Computed values

Calculations on rhombohedral ordered MgS0.5Se0.25Te0.25 in R3m with DFT-r2SCAN yield a CBM effective mass of 0.25 m_e. Calculations on tetragonal EuC2 in I4/mmm (biaxially strained by +3% in the (001) plane) with PET-OMat-S (machine-learned potential) yield a strain energy E_s of 13.13 meV per atom and a mean in-plane stress σ_∥ (positive = tensile) of 3.868 GPa. Calculations on monoclinic InAl2P2Sb in Cm with DFT-PBEsol (remark: doubtful) yield a total (electronic + ionic) dielectric constant of 13. Calculations on trigonal CaBi2O6 in P-31m with HLE17 (remark: doubtful) yield a hole conductivity effective mass (directional harmonic mean) of 4.357 m_e.